{"formula": "ZnAl2SnAs4", "sg": "I-4, no. 82", "case": "H interstitial (H_i)", "xc": "r²SCAN", "relaxation volume of one H interstitial [Å^3]": 15.3, "change in the cell's net magnetic moment due to a single hydrogen interstitial [Bohr magnetons]": 0.00}
{"formula": "Li4Hg29Mn2Se32", "sg": "Cmm2, no. 35", "case": "H interstitial (H_i)", "xc": "r2SCAN+rVV10", "relaxation volume of one H interstitial [Å^3]": -4.5, "change in the cell's net magnetic moment due to a single hydrogen interstitial [Bohr magnetons]": 0.00}
{"formula": "Pt4Ga3Ge5", "sg": "P-43m, no. 215", "case": "H interstitial (H_i)", "xc": "r²SCAN", "relaxation volume of one H interstitial [Å^3]": 7.7, "change in the cell's net magnetic moment due to a single hydrogen interstitial [Bohr magnetons]": 0.00}
{"formula": "BeAl2SnP4", "sg": "I-4, no. 82", "case": "H interstitial (H_i)", "xc": "r2SCAN+rVV10", "relaxation volume of one H interstitial [Å^3]": 9.1, "change in the cell's net magnetic moment due to a single hydrogen interstitial [Bohr magnetons]": 0.00}
{"formula": "Sc7Al9O24", "sg": "Cm, no. 8", "case": "H interstitial (H_i)", "xc": "r²SCAN", "relaxation volume of one H interstitial [Å^3]": 6.3, "change in the cell's net magnetic moment due to a single hydrogen interstitial [Bohr magnetons]": 0.99}